## Al3GaSc2 (R-3m)
r²SCAN results
C33: 188.6 GPa
C44: 77.97 GPa
ν_H: 0.185
longitudinal sound speed in the polycrystalline material: 7.218 km/s
speed of sound (shear waves, polycrystal): 4.486 km/s
Debye temperature from elastic constants: 565.0 K

## Ti6CO2 (P-31m)
HSE results
C33: 360.6 GPa
C44: 31.89 GPa
ν_H: 0.362
longitudinal sound speed in the polycrystalline material: 7.611 km/s
speed of sound (shear waves, polycrystal): 3.542 km/s
Debye temperature from elastic constants: 516.2 K

## HfSiTe (P4/nmm)
r²SCAN results
C33: 30.43 GPa
C44: 18.21 GPa
ν_H: 0.187
longitudinal sound speed in the polycrystalline material: 3.335 km/s
speed of sound (shear waves, polycrystal): 2.070 km/s
Debye temperature from elastic constants: 239.5 K

## RuGe2 (I4/mcm)
HSE results
C33: 325.7 GPa
C44: 85.30 GPa
highest Γ-point phonon frequency of the simulation cell: 293.4 cm⁻¹
ν_H: 0.293
longitudinal sound speed in the polycrystalline material: 5.743 km/s
speed of sound (shear waves, polycrystal): 3.107 km/s

## ZnPd5Zr (P4/mmm)
r²SCAN results
remark: doubtful
C33: 195.9 GPa

## BiCu2Ca2Sb (P-4m2)
r²SCAN results
C33: 113.9 GPa
C44: 30.41 GPa
ν_H: 0.246
longitudinal sound speed in the polycrystalline material: 4.052 km/s
speed of sound (shear waves, polycrystal): 2.351 km/s
Debye temperature from elastic constants: 270.6 K

## NiCoAl3 (P3m1)
r²SCAN results
C33: 312.9 GPa
C44: 94.05 GPa
ν_H: 0.240
longitudinal sound speed in the polycrystalline material: 7.460 km/s
speed of sound (shear waves, polycrystal): 4.362 km/s
Debye temperature from elastic constants: 605.9 K

## YbRbSe2 (P6_3/mmc)
GGA-PBEsol results
C33: 75.00 GPa
C44: 25.11 GPa
ν_H: 0.244
longitudinal sound speed in the polycrystalline material: 3.509 km/s
speed of sound (shear waves, polycrystal): 2.041 km/s
Debye temperature from elastic constants: 220.5 K

## CuMo8 (I4/mmm), on the lattice of TiMo8
r²SCAN results
C33: 405.6 GPa
C44: 74.07 GPa
ν_H: 0.347
longitudinal sound speed in the polycrystalline material: 5.789 km/s
speed of sound (shear waves, polycrystal): 2.800 km/s
Debye temperature from elastic constants: 374.7 K

## TlSbF6 (R-3m), relaxed from R-3m
r²SCAN results
C33: 40.19 GPa
C44: 4.11 GPa
ν_H: 0.341
longitudinal sound speed in the polycrystalline material: 2.506 km/s
speed of sound (shear waves, polycrystal): 1.231 km/s
Debye temperature from elastic constants: 161.7 K

## BiCsTe2 (R3m)
HSE results
C33: 47.92 GPa
C44: 14.80 GPa
ν_H: 0.273
longitudinal sound speed in the polycrystalline material: 2.712 km/s
speed of sound (shear waves, polycrystal): 1.515 km/s
Debye temperature from elastic constants: 145.5 K

## Al5Ti4Cu (P4/mmm)
r²SCAN results
C33: 173.1 GPa
C44: 123.3 GPa
ν_H: 0.240
longitudinal sound speed in the polycrystalline material: 7.351 km/s
speed of sound (shear waves, polycrystal): 4.300 km/s
Debye temperature from elastic constants: 570.3 K

## LaMg4Ge3 (P4/mmm)
GGA-PBEsol results
remark: doubtful
C33: 93.28 GPa

## ScKSSe (R3m)
LDA results
C33: 95.35 GPa
C44: 35.93 GPa
ν_H: 0.241
longitudinal sound speed in the polycrystalline material: 5.330 km/s
speed of sound (shear waves, polycrystal): 3.114 km/s
Debye temperature from elastic constants: 362.1 K

## PbMgBa (P4/nmm)
HISS results
C33: 46.98 GPa
C44: 19.75 GPa
ν_H: 0.211
longitudinal sound speed in the polycrystalline material: 3.183 km/s
speed of sound (shear waves, polycrystal): 1.926 km/s
Debye temperature from elastic constants: 195.6 K

## HfNiC2 (P4/nmm)
GGA-PBEsol results
C33: 566.5 GPa
C44: 85.33 GPa
ν_H: 0.287
longitudinal sound speed in the polycrystalline material: 6.212 km/s
speed of sound (shear waves, polycrystal): 3.395 km/s
Debye temperature from elastic constants: 525.3 K

## ZrOS (P4/nmm), in the UOS lattice
GGA-PBEsol results
C33: 100.1 GPa
C44: 49.26 GPa
ν_H: 0.260
longitudinal sound speed in the polycrystalline material: 5.478 km/s
speed of sound (shear waves, polycrystal): 3.122 km/s
Debye temperature from elastic constants: 414.9 K

## HfZrPd12In2 (I4/mmm)
r²SCAN results
C33: 232.4 GPa
C44: 89.83 GPa
ν_H: 0.319
longitudinal sound speed in the polycrystalline material: 4.802 km/s
speed of sound (shear waves, polycrystal): 2.474 km/s
Debye temperature from elastic constants: 327.7 K

## Gd3TiO (P-4m2)
GGA-PBEsol results
remark: doubtful
C33: 130.2 GPa
C44: 49.26 GPa
highest Γ-point phonon frequency of the simulation cell: 406.9 cm⁻¹
maximum local spin moment: 6.937 μ_B
ν_H: 0.264
longitudinal sound speed in the polycrystalline material: 4.002 km/s

## Li2NaKRb4Te4 (I-42m), in the Rb4NaAgLi2Te4 lattice
GGA-PBEsol results
C33: 34.79 GPa
C44: 6.25 GPa
ν_H: 0.351
longitudinal sound speed in the polycrystalline material: 3.086 km/s
speed of sound (shear waves, polycrystal): 1.479 km/s
Debye temperature from elastic constants: 154.8 K

## Ru2MoAl3 (P4/mmm)
GAM results
C33: 269.2 GPa
C44: 152.5 GPa
ν_H: 0.266
longitudinal sound speed in the polycrystalline material: 6.667 km/s
speed of sound (shear waves, polycrystal): 3.766 km/s
Debye temperature from elastic constants: 517.6 K

## NiK2H4 (I4/mmm)
GGA-PBEsol results
C33: 35.86 GPa
C44: 7.82 GPa
ν_H: 0.283
longitudinal sound speed in the polycrystalline material: 3.784 km/s
speed of sound (shear waves, polycrystal): 2.081 km/s
Debye temperature from elastic constants: 269.3 K

## InCaBr3 (R3m)
HSE results
C33: 23.07 GPa
C44: 11.29 GPa
ν_H: 0.292
longitudinal sound speed in the polycrystalline material: 2.836 km/s
speed of sound (shear waves, polycrystal): 1.536 km/s
Debye temperature from elastic constants: 151.6 K

## Cu2VZrGe4 (P4mm)
r²SCAN results
C33: 200.5 GPa
C44: 92.12 GPa
ν_H: 0.242
longitudinal sound speed in the polycrystalline material: 5.656 km/s
speed of sound (shear waves, polycrystal): 3.301 km/s
Debye temperature from elastic constants: 439.9 K